DFT results

Calculations on Al on the Ti site at the (101) twin boundary in C54 TiSi2 (areal solute density 1/0.80 nm⁻², indices referred to a cell with a < b < c) with r2SCAN (remark: not checked against measurements) yield an energy of the solute at its most stable segregation site minus that on a substitutional site in bulk TiSi2 of -0.22 eV.